Computed values

Compound, Case, Functional, Mean distance from F to 3 Zn neighbours (for the defect's F) [Å]
wurtzite ZnO, "Cu–F defect pair (Cu_Zn–F_O), charge +1, Cs symmetry", PBEsol at r2SCAN's lattice, 2.093